Computed values

α-quartz SiO2 [P3221, #154], substitutional iron impurity at the silicon site (Fe_Si), charge 0, spin 2, about C2 symmetry, nucleus: O with 2 Si at 1.61 Å, 3.97 Å from the atom with the most spin, mean of 2 alike / r2SCAN on HSE06 geometries (remark: in a test radical the isotropic part was over 25% off the all-electron value) / isotropic ¹⁷O hyperfine coupling a -0.62 MHz / axial ¹⁷O hyperfine coupling b (A∥ = a + 2b) -0.27 MHz
monoclinic HfO2 [P21/c], Ti on Hf's site next to a vacancy of O, charge -1, spin 1/2, on the O site with 3 Hf at a mean 2.08 Å, about C1 symmetry, nucleus: O with 2 Hf at 2.02 to 2.09 Å and 1 Ti at 2.04 Å, 2.04 Å from the atom with the most spin / PBEsol on HSE06 geometries / isotropic ¹⁷O hyperfine coupling a 5.87 MHz / axial ¹⁷O hyperfine coupling b (A∥ = a + 2b) -1.10 MHz / net spin on the atom (in its Voronoi cell) 0.014 electrons